Simulation summary

With r2SCAN+U, we obtain for monoclinic CuCr₂O₇ (#5) (element: Li) a mean voltage of filling it with Li of 3.83 V and a capacity on filling it with Li of 94 mAh/g.

With r2SCAN+U, we obtain for orthorhombic Fe₂F₇ (#74) (element: Li) a mean voltage of filling it with Li of 6.09 V and a capacity on filling it with Li of 54 mAh/g.

With r2SCAN, we obtain for monoclinic CrO(AsO₄) (#9) (element: Li) a mean voltage of filling it with Li of 3.24 V and a capacity on filling it with Li of 125 mAh/g.

With r2SCAN+U, we obtain for rhombohedral Ni₂Co₃O₈ (#166) (element: Li) a mean voltage of filling it with Li of 4.31 V and a capacity on filling it with Li of 62 mAh/g.

With r2SCAN, we obtain for tetragonal Cu₂MgO₄ (#88) (element: Li) a mean voltage of filling it with Li of 2.72 V and a capacity on filling it with Li of 121 mAh/g.

Calculations on rhombohedral CuNi₄O₈ (#166) (element: Li) with r2SCAN yield a mean voltage of filling it with Li of 3.72 V and a capacity on filling it with Li of 62 mAh/g.

With r2SCAN+U, we obtain for monoclinic MnAsO₄ (#15) (element: Li) a mean voltage of filling it with Li of 3.55 V and a capacity on filling it with Li of 133 mAh/g.

With r2SCAN+U, we obtain for triclinic Mn₃CrO₈ (#1) (element: Li) a mean voltage of filling it with Li of 3.75 V and a capacity on filling it with Li of 76 mAh/g.